Computed values

- pristine (111) facet of Ni, ordered monolayer of the sulfonic acid C6H6O3S (R-SO3H → RSO3* + ½ H2, R = phenyl), surface density 3.21 molecules per nm², 1 in each cell: rev-vdW-DF2 (remark: this kind of calculation missed its lab check) coating thickness t (highest atom of the surface before coating to highest atom of the monolayer, H ignored) 5.8 angstrom
- bare hexagonal La2O3(0001), ordered monolayer of the alcohol C8H18O (R-OH → RO* + H*, R = octyl, H* on a surface anion), 2.99 molecules per nm², 2 per cell: rev-vdW-DF2 (remark: this kind of calculation missed its lab check; includes a rearrangement of the surface) coating thickness t (highest atom of the surface before coating to highest atom of the monolayer, H ignored) 6.8 angstrom
- bare (1̄11)-oriented monoclinic ZrO₂ surface, ordered monolayer of the thiol C12H23F3S (R-SH → RS* + H*, R = 12,12,12-trifluorododecyl, H* on a surface anion), surface density 4.51 molecules per nm², 2 in each cell: rev-vdW-DF2 (remark: this kind of calculation missed its lab check; protons moved, so the layer isn't quite the equation's product) coating thickness t (highest atom of the surface before coating to highest atom of the monolayer, H ignored) 14.1 angstrom
- pristine (111) facet of Ir, ordered monolayer of the carboxylic acid C13H23F3O2 (R-COOH → RCOO* + ½ H2, R = 12,12,12-trifluorododecyl), surface density 3.14 molecules per nm², 1 in each cell: rev-vdW-DF2 (remark: this kind of calculation missed its lab check) coating thickness t (highest atom of the surface before coating to highest atom of the monolayer, H ignored) 13.2 angstrom